1. Hf3Zr2C2N3 [R3m], -0.8% biaxial strain in the (0001) plane: DFT (PBE) density of states within about 0.2 eV of the Fermi level 0.238 states/eV per atom, energy relative to the unstrained cell 2.669 meV/atom, mean in-plane stress, positive in tension -4.210 GPa
2. rhombohedral Si5C2Ge2Sn [R3m, #160]: rSCAN density of states within about 0.2 eV of the Fermi level 0.207 states/eV per atom
3. CuTiSn [P63mc]: DFT (PBE) (remark: doubtful) density of states within about 0.2 eV of the Fermi level 0.551 states/eV per atom
4. AgCrTiS4 [P2/m], on the lattice of AgCrHfS4: DFT (PBEsol) (remark: doubtful) density of states within about 0.2 eV of the Fermi level 0.118 states/eV per atom, spin polarisation near the Fermi level 25.26 %
5. B3 HfN: optB88-vdW density of states within about 0.2 eV of the Fermi level 0.328 states/eV per atom, mean Fermi velocity 7.270 10⁵ m/s
6. Pt2NiCu [P-6m2]: DFT (r2SCAN) density of states within about 0.2 eV of the Fermi level 0.912 states/eV per atom, mean Fermi velocity 3.839 10⁵ m/s, spin polarisation near the Fermi level -55.40 %, largest spin moment on one atom 0.994 μB
7. monoclinic Mo3CrN4 [P2/m, #10], biaxial ε∥ = +2%, (001) plane: DFT (PBEsol) (remark: doubtful) density of states within about 0.2 eV of the Fermi level 0.536 states/eV per atom, energy relative to the unstrained cell 15.66 meV/atom, mean in-plane stress, positive in tension 13.18 GPa
8. trigonal Ge3SnC4 [P3m1, #156]: GFN1-xTB (tight binding) density of states within about 0.2 eV of the Fermi level 0.468 states/eV per atom
9. monoclinic CuIn4 [C2/m, #12]: RPBE density of states within about 0.2 eV of the Fermi level 0.440 states/eV per atom
10. rhombohedral Ti2CN [R-3m, #166]: LAK density of states within about 0.2 eV of the Fermi level 0.317 states/eV per atom, mean Fermi velocity 6.254 10⁵ m/s
11. trigonal GaAl2 [P-3m1, #164], biaxial ε∥ = +2.4%, (0001) plane: BLYP density of states within about 0.2 eV of the Fermi level 0.393 states/eV per atom, mean Fermi velocity 13.35 10⁵ m/s
12. orthorhombic TaTi3Si4 [Pmmm, #47], uniaxial [100] strain of -0.8%: DFT (LDA) density of states within about 0.2 eV of the Fermi level 0.558 states/eV per atom, energy relative to the unstrained cell 0.391 meV/atom, uniaxial stress, positive in tension -1.304 GPa